DFT results

Calculations on a Si dangling bond (backed by three O) with added NH2 near the interface of SiO2 on Si(001) (3.1 Å into the amorphous SiO2 from interface 1) with HISS (remark: one site in one model; shallow levels aren't counted; a lower structure may be missing) yield a stable charge q for E_V ≤ E_F ≤ E_C of Si of 0.00 e.